Simulation summary

| Compound | Space group | Functional | Remark | E$_{form}$ [eV atom⁻¹] |
|---|---|---|---|---|
| Cd2 Cu1 Ga1 S2 Te2 | C2 | r2SCAN+D3(BJ) | doubtful: it includes the strain energy of another functional's geometry | -0.5 |
| As2 O1 Si2 | Cmc2$_1$ | LDA | - | -0.8 |
| Hf8Ti4OsRu3 | I4/mmm | PBEsol | - | -0.3 |
| Ba2 Mn1 S6 Sr1 | Fm$\bar{3}$m | PBEsol | - | -1.3 |
| Cu1 Ga3 Hf3 | C2/m | SevenNet-l3i5 (machine-learned potential) | - | -0.5 |
| Ga2 Mg1 Y2 | P4/mbm | r2SCAN | - | -0.7 |
| Ba1 Ga2 Mg5 | Immm | r2SCAN | - | -0.3 |
| ordered PbSe$_{0.5}$Te$_{0.5}$ | I4$_1$/amd | r2SCAN | - | -0.6 |
| Ga2GeO5 | Cmcm | MACE-MPA-0+D3(BJ) (machine-learned potential) | - | -2.0 |
| ordered FeIrMnAl$_{0.75}$Ga$_{0.25}$ | P$\bar{4}$3m | r2SCAN | - | -0.4 |
| Pb4 S2 Se3 Sn1 | Cm | PBEsol | doubtful: it relaxed to a cell whose proportions differ from the given one's by over 8% | -0.5 |
| Ta2Ti5WMo4 | I4/mmm | MACE-MPA-0 (machine-learned potential) | - | 0.0 |
| C4 Mo1 Ti2 Zr2 | Cm | MACE-MPA-0 (machine-learned potential) | - | -0.7 |
| ordered Cs$_{1.5}$K$_{0.5}$LiSb | Pm | PBEsol+D3 | doubtful: it includes the strain energy of another functional's geometry | -0.6 |
| Mo4 Ta3 | R$\bar{3}$m | PET-OMat-S (machine-learned potential) | - | -0.2 |
| Co1 Ni2 Ru1 Si2 | Pmn2$_1$ | HSE06 | - | -0.6 |
| Be1 Hg2 Te5 Zn2 | Pm | r2SCAN-L | - | -0.3 |
| ordered Ba$_{0.375}$Ca$_{0.125}$Sr$_{0.5}$Cd | R3m | PET-OMat-S (machine-learned potential) | doubtful: it relaxed to a cell whose proportions differ from the given one's by over 8% | -0.2 |
| Ba2SrSn2Sb4 | C2/m | PBEsol | - | -0.7 |
| Hf2 Se6 Zr1 | P$\bar{3}$1m | rev-vdW-DF2 | - | -1.4 |
| Hf1 In1 Ir1 | P$\bar{6}$2m | HSE06 | doubtful: it includes the strain energy of another functional's geometry | -0.8 |
| Au6 Sc1 Zr2 | C2/m | HSE06 | doubtful: it includes the strain energy of another functional's geometry | -0.7 |
| In1 S1 Te1 | P2$_1$/c | HSE06 | doubtful: it includes the strain energy of another functional's geometry | -0.4 |
| Rh1 Ta8 | I4/mmm | HSE06 | doubtful: it includes the strain energy of another functional's geometry | -0.2 |
| Br1 Cl1 Ge1 I2 Rb2 | Immm | PBEsol | - | -1.3 |
| Pd2NiAu | R-3m | MACE-MPA-0 (machine-learned potential) | - | 0.0 |
| MgScAu2 | Fm-3m | LDA | doubtful: it includes the strain energy of another functional's geometry | -0.8 |
| Ga1 Hf3 Mn3 Sb2 | P$\bar{6}$2m | PET-OMat-S (machine-learned potential) | - | 0.0 |
| BaBiAgSSe2 | Cmcm | PET-OMAD-S+D3(BJ) (machine-learned potential) | - | -1.0 |
| Fe1 Ge1 Ni1 | P$\bar{6}$2m | SevenNet-l3i5 (machine-learned potential) | - | -0.2 |
| ordered Cd$_{0.6}$Hg$_{0.4}$Se$_{0.2}$Te$_{0.8}$ | R3m | HSE06 | - | -0.5 |
| L12 PuPd$_3$ | Pm$\bar{3}$m | MS0 | doubtful: it includes the strain energy of another functional's geometry | -0.1 |